Calculated properties

| formula | method | distance to the nearest Mg atom (at its lowest site) [Å] | height above the clean surface's outermost atom (at its lowest site) [Å] | magnitude of its Hirshfeld spin moment (at its lowest site) [μB] | energy in the hcp hollow less that in the fcc hollow [eV] |
|---|---|---|---|---|---|
| Co/Mg(0001) (single adatom) | r2SCAN+rVV10 | 2.59 | 1.65 | 2.04 | 0.044 |